Computed values

1. ordered Hf$_{0.25}$Ti$_{0.75}$N (space group Pm-3m), neutral antisite Ti on the Hf sublattice, 32-atom cell: r2SCAN meta-GGA density of electronic states g(E) within roughly 0.4 eV on either side of the Fermi level 0.408 states/eV per atom
2. AlBN$_2$, (11-20)-oriented slab, about 8 Å thick ({110} on the underlying cubic axes): r2SCAN meta-GGA electron affinity (EA) 2.24 eV
3. silicon(IV) sulfide (SiS$_2$) (space group P2$_1$/c): DFT-LDA hole effective mass (harmonic mean over directions) 1.319 m₀
4. TiCrC$_2$ (space group R-3m): DFT (PBEsol) density of electronic states g(E) within roughly 0.2 eV on either side of the Fermi level 0.479 states/eV per atom, ⟨v$_F$⟩ 2.878 10⁵ m/s
5. SnGeSi (space group C2/m): PBE+D3(BJ) (remark: doubtful: so small a gap may close between the k-points) theoretical bandgap energy 0.05 eV
6. indium monophosphide (InP), (110)-oriented slab, about 8 Å thick, with As for the outermost P: DFT (PBEsol) nearest-neighbor distance averaged over all atoms 2.540 Å, thickness between the outermost atoms 7.024 Å, nearest-neighbour distance from a substitution site to the rest of the slab 2.590 Å
7. Ga$_2$AlN$_2$P (space group Cm): DFT-LDA theoretical energy of the lowest unoccupied state relative to the highest occupied state 0.000 eV
8. niobium diarsenide (NbAs$_2$) (space group I4/mmm), (110) surface, 12.0 Å film: DFT (PBEsol) density of electronic states g(E) within roughly 0.2 eV on either side of the Fermi level 0.503 states/eV per atom